r²SCAN run on hafnium titanate (HfTiO4) (P1, No. 1) finished: mean Bader basin volume (Hf) = 9.9 Å³, mean Bader basin volume (Ti) = 7.0 Å³, mean Bader basin volume (O) = 12.6 Å³
r²SCAN run on Rh2Mg5 (R-3m, No. 166) finished: mean Bader basin volume (Mg) = 6.7 Å³, mean Bader basin volume (Rh) = 43.6 Å³
r2SCAN+rVV10 run on CsSrCl3 (P4/mbm) finished: mean Bader basin volume (Cs) = 41.0 Å³, mean Bader basin volume (Sr) = 18.2 Å³, mean Bader basin volume (Cl) = 37.5 Å³
r²SCAN run on Sn3Pt2Sr2 (C2/m, No. 12) finished: mean Bader basin volume (Sr) = 19.7 Å³, mean Bader basin volume (Pt) = 28.4 Å³, mean Bader basin volume (Sn) = 26.4 Å³
r²SCAN run on Mn2Sc2C3 (C2/m, No. 12) finished: mean Bader basin volume (Sc) = 10.2 Å³, mean Bader basin volume (Mn) = 10.9 Å³, mean Bader basin volume (C) = 13.3 Å³
r2SCAN+rVV10 run on Bi2MgCa2 (Ibam, No. 72) finished: mean Bader basin volume (Ca) = 16.6 Å³, mean Bader basin volume (Mg) = 7.7 Å³, mean Bader basin volume (Bi) = 59.0 Å³
r²SCAN run on Al3PtY3Ge2 (P-62m, No. 189) finished: mean Bader basin volume (Y) = 15.7 Å³, mean Bader basin volume (Pt) = 36.1 Å³, mean Bader basin volume (Al) = 11.4 Å³, mean Bader basin volume (Ge) = 30.2 Å³
r²SCAN run on Zn5Rh3 (Cmmm, No. 65) finished: mean Bader basin volume (Rh) = 16.8 Å³, mean Bader basin volume (Zn) = 11.3 Å³
r²SCAN run on Au2ScSr (Fm-3m, No. 225) finished: mean Bader basin volume (Sr) = 16.7 Å³, mean Bader basin volume (Sc) = 13.3 Å³, mean Bader basin volume (Au) = 31.2 Å³
r²SCAN run on InAg7Mg2Sb2 (Cmmm, No. 65) finished: mean Bader basin volume (Mg) = 6.5 Å³, mean Bader basin volume (Ag) = 20.7 Å³, mean Bader basin volume (In) = 18.6 Å³, mean Bader basin volume (Sb) = 31.3 Å³
r²SCAN run on Sc8OSe4S3 (R-3m, No. 166) finished: mean Bader basin volume (Sc) = 11.1 Å³, mean Bader basin volume (O) = 15.1 Å³, mean Bader basin volume (Se) = 28.5 Å³, mean Bader basin volume (S) = 24.2 Å³
r²SCAN run on Y3CSb (P4/mbm) finished: mean Bader basin volume (Y) = 17.1 Å³, mean Bader basin volume (C) = 19.5 Å³, mean Bader basin volume (Sb) = 44.8 Å³
r2SCAN+rVV10 run on C10H12O2S4W (P-1, No. 2) finished: mean Bader basin volume (W) = 14.2 Å³, mean Bader basin volume (H) = 6.6 Å³, mean Bader basin volume (C) = 10.2 Å³, mean Bader basin volume (O) = 19.9 Å³, mean Bader basin volume (S) = 27.4 Å³
r²SCAN run on RhRuLu2 (Fm-3m, No. 225) finished: mean Bader basin volume (Lu) = 13.7 Å³, mean Bader basin volume (Ru) = 23.0 Å³, mean Bader basin volume (Rh) = 22.8 Å³
r²SCAN run on Sn3Pt2PdLa2Ca (Amm2, No. 38) finished: mean Bader basin volume (Ca) = 13.7 Å³, mean Bader basin volume (La) = 21.3 Å³, mean Bader basin volume (Pd) = 21.9 Å³, mean Bader basin volume (Pt) = 28.6 Å³, mean Bader basin volume (Sn) = 24.9 Å³
r²SCAN run on YCaSi2 (Cmcm, No. 63) finished: mean Bader basin volume (Ca) = 15.5 Å³, mean Bader basin volume (Y) = 19.0 Å³, mean Bader basin volume (Si) = 28.9 Å³
r2SCAN+U run on Fe3Na2Cl8 (R-3, No. 148) finished: mean Bader basin volume (Na) = 9.7 Å³, mean Bader basin volume (Fe) = 11.0 Å³, mean Bader basin volume (Cl) = 30.0 Å³
r²SCAN run on Ti6CP2 (P-62m) finished: mean Bader basin volume (Ti) = 11.1 Å³, mean Bader basin volume (C) = 13.8 Å³, mean Bader basin volume (P) = 20.8 Å³
r2SCAN+rVV10 run on Bi2TmK3S6 (C2/m, No. 12) finished: mean Bader basin volume (K) = 20.7 Å³, mean Bader basin volume (Tm) = 14.7 Å³, mean Bader basin volume (Bi) = 21.9 Å³, mean Bader basin volume (S) = 32.0 Å³
r²SCAN run on tychite (Na6Mg2C4O16S) finished: mean Bader basin volume (Na) = 8.7 Å³, mean Bader basin volume (Mg) = 4.7 Å³, mean Bader basin volume (C) = 3.3 Å³, mean Bader basin volume (S) = 3.6 Å³, mean Bader basin volume (O) = 15.8 Å³
r²SCAN run on YGaAl (Pnma) finished: mean Bader basin volume (Y) = 16.8 Å³, mean Bader basin volume (Ga) = 28.0 Å³, mean Bader basin volume (Al) = 16.6 Å³
r²SCAN run on FeZrP (P-62m, No. 189) finished: mean Bader basin volume (Zr) = 12.9 Å³, mean Bader basin volume (Fe) = 12.6 Å³, mean Bader basin volume (P) = 17.9 Å³
r²SCAN run on RhCoHf2 (Fm-3m, No. 225) finished: mean Bader basin volume (Hf) = 13.7 Å³, mean Bader basin volume (Co) = 16.8 Å³, mean Bader basin volume (Rh) = 22.5 Å³
r²SCAN run on Al2InN3 (Cmc21, No. 36) finished: mean Bader basin volume (In) = 14.2 Å³, mean Bader basin volume (Al) = 3.8 Å³, mean Bader basin volume (N) = 16.4 Å³